crystal & symmetry & case & functional & remark & result \\
\hline
4H-SiC & P63mc & Fe on Si's site, 4H polytype, hexagonal (h) Si site, charge +2, 2 unpaired electrons, no free-carrier scattering, 1e20 defects/cm³, 300 K, relaxation-time approximation & r2SCAN + T-matrix and Boltzmann transport & this method missed its lab check on dopants that give free carriers; the defect's scattering is probably a little low; leaves out scattering by the defect's spin or reorientation & 50% accumulation frequency of the lattice thermal conductivity 3.3 THz; MFP below which phonons contribute 50% of the lattice thermal conductivity 1300 nm \\
a-Ga₂O₃ & - & O atom (bonded to 3 Ga; 3.35 Å from the defect) at an O vacancy (charge 0; the missing O was bonded to 3 Ga; nearest metals Ga at 1.4 Å, Ga at 1.5 Å, Ga at 2.8 Å, Ga at 3.2 Å and Ga at 3.3 Å) & LAK on r2SCAN geometries & such values missed their lab check; a learned potential made the glass & ¹⁷O NMR quadrupolar coupling parameter C_Q 4.06 MHz \\
non-crystalline In–Ga–Zn oxide with [In]:[Ga]:[Zn] = 1:1:4 & - & O atom (neighbours Ga at 1.82 Å (which has 4 O), Zn at 1.90 Å (3 O), Zn at 1.95 Å (4 O); 3.13 Å from the defect) at an O vacancy (charge 0; the missing O was bonded to 3 Zn; nearest metals Zn at 1.6 Å, Zn at 1.7 Å, Zn at 2.1 Å, Zn at 3.0 Å and Zn at 3.0 Å) & r2SCAN ΔSCF & not checked against measurements; a learned potential made the glass & XPS chemical shift ΔEb of the O 1s level relative to its mean in the defect-free film -0.15 eV \\
InAl7N8 & Cm & Ce on In's site, an ordered alloy & DD-RSH-CAM & a further charge may be stable; not checked against measurements & q_min (lowest stable charge state) 0.00 e \\
Ir(111), with a quarter layer of O in fcc hollows (2×2) & - & band of the bend of OH bonded to two Ir (the higher in wavenumber of 2 such; one mode per cell) at the reacting site after the step Ru(EtCp)2 → C14H17Ru* + H* (Ru(EtCp)2 dissociates at a C-H bond of an ethyl's CH3), 1.0 nm² cell & GGA-PBEsol & such values missed their lab check in r2SCAN+rVV10; the product may have lower forms & vibrational frequency in the harmonic approximation 748 1/cm \\
reaction Al(hfac)I2* → AlI2* + hfac* on Al/Cu-terminated θ-CuAl2(101) & - & hfac: hexafluoroacetylacetonate & harmonic transition-state theory on rev-vdW-DF2 & this method missed its lab check on barriers; DFT didn't follow the whole path & log10 of the forward rate coefficient in s⁻¹ at 200 °C 6.8; log10 of the forward rate coefficient in s⁻¹ at 300 °C 7.9; log10 of the forward rate coefficient in s⁻¹ at 400 °C 8.7; common logarithm of the reaction probability per molecule striking the surface from the gas at 300 °C 0.0 \\
monoclinic HfO2 & P21/c & Sn on Hf's site next to interstitial Li, charge 0, spin 1/2, about C1 symmetry & DD-PBE0 on HSE06 geometries & this charge is never the stable one & combined contribution of all hafnium atoms to the net spin magnetisation 0.07 electrons; combined contribution of all lithium atoms to the net spin magnetisation 0.02 electrons; combined contribution of all oxygen atoms to the net spin magnetisation 0.52 electrons; combined contribution of all tin atoms to the net spin magnetisation 0.39 electrons \\
a-GaZnO (Ga:Zn = 1:5) & - & O atom (bonded to 2 Ga and 1 Zn; 3.57 Å from the defect) at an O vacancy holding one H (charge +1; as H on metal; the missing O was bonded to 2 Ga and 1 Zn; nearest metals Ga at 1.9 Å, Ga at 2.0 Å, Zn at 2.6 Å, Zn at 3.0 Å and Zn at 3.4 Å) & HSE06 on r2SCAN geometries & such values missed their lab check; a learned potential made the glass & ¹⁷O NMR quadrupolar coupling parameter C_Q 5.58 MHz \\